{"formula": "CuAg3Br4", "sg": "P-43m", "xc": "MS0", "mh* (harmonic average over directions) [m_0]": 0.843, "E_mix (ref. CuBr and AgBr, both F-43m) [meV per atom]": 2.991}